## α-cristobalite SiO2(101) surface with 4.9 single silanol groups per nm², surface O atom (bonded to Si, and to Hf of the adsorbate; 0.4 Å below the adsorbate-free surface's top heavy atom) beside the adsorbed product of the step Hf-O-H* + HfCl4 → Hf-O-HfCl3* + HCl (earlier: HfCl4 binds at O-H and loses Cl as HCl, then H2O replaces the grafted group's Cl with OH, releasing HCl (three times)), surface coverage 0.61 nm⁻²
r2SCAN on r2SCAN+rVV10 geometries results
remark: the product may have lower forms
Q_Bader of O (ground state): -1.44 e
Bader charge on core-ionised O, counting the hole's positive charge: -0.82 e

## monoclinic HfO2 in P2_1/c, (V_{O}–Zr_{Hf}) defect complex, O site (3 × Hf, 2.04–2.14 Å), q = +2
r2SCAN results
Bader charge of one O atom 4.2 Å from the defect center: -1.35 e
Bader charge of one Hf atom 4.4 Å from the defect center: 2.65 e
Bader charge of one O atom 4.5 Å from the defect center: -1.33 e
Bader charge of one O atom 5.2 Å from the defect center: -1.33 e

## bare α-Al2O3(0001), surface O atom (bonded to 3 Al, and to Zr of the adsorbate; 0.1 Å below the adsorbate-free surface's top heavy atom; one of 2 alike) beside intact adsorbed ZrCp(NMe2)3, coverage 0.73 per nm²
r2SCAN on r2SCAN+rVV10 geometries results
remark: partly dissociated, with a bond stretched by over 18%; at best metastable, as a reacted form is lower
Q_Bader of O (ground state): -1.65 e
Bader charge on core-ionised O, counting the hole's positive charge: -0.95 e
highest minus lowest initial-state O 1s core-level shift (CLS) among like atoms: 0.38 eV